Calculations on K2GaF5 (C2/m) with r2SCAN shifted to the HSE06 gap yield an onset of direct absorption at 1 per μm of 8.57 eV, a calculated onset above band gap of 0.25 eV, an onset of direct absorption at 10 per μm of 9.10 eV, a direct absorption at 589 nm of 0.00 per μm and an efficiency of an ideal solar cell 0.5 μm thick by direct absorption of 0.0 %. Calculations on C14H20N2NiO8S2 (P-1) with r2SCAN+rVV10 shifted to the HSE06 gap yield a refractive index at long wavelengths of 1.77, an electronic permittivity of 3.15, a refractive index at 589 nm of 1.82, a birefringence at long wavelengths of 0.385, a birefringence at 589 nm of 0.440 and a Abbe number of 24. Calculations on Sc2Hf2Zr3 (C2/m) with DFT (r2SCAN) yield an interband ε2 (3 eV) of 15 and an interband ε2 (5 eV) of 6.7. With DFT (r2SCAN), we obtain for CuCr4GeS8 (F-43m) an electrons per atom (filled shells, Ge 4p) of 2.0, an electrons per atom (filled shells, S 3p) of 4.7 and a band centre from the Fermi level (filled shells, S 3p) of -4.34 eV. With r2SCAN+rVV10, we obtain for Sc2InTe4 (Cmcm) a colour CIELAB (L*) of 72, a colour CIELAB (a*) of -3, a colour CIELAB (b*) of -1 and a colour CIELAB (C*) of 3. With r2SCAN+rVV10, we obtain for C9H15N9OZn (Cc) an electron density of states mass of 14 m_e, an effective density of conduction states at 300 K of 1.3e+21 per cm³, a distance to the next conduction band of 0.00 eV, a hole mass of 35 m_e, a hole density of states mass of 12 m_e and an effective density of valence states at 300 K of 1e+21 per cm³. Calculations on HfCuAl (Imm2) with DFT (r2SCAN) yield a resistivity times mean free path along worst axis of 22.3 ×10⁻¹⁶ Ω m². With DFT (r2SCAN), we obtain for La4GeSi3 (Pmm2) an electrons per atom (filled shells, Ge 4p) of 2.8, a band centre from the Fermi level (filled shells, Ge 4p) of -2.71 eV, an electrons per atom (filled shells, Si 3p) of 2.8 and a band centre from the Fermi level (filled shells, Si 3p) of -2.68 eV.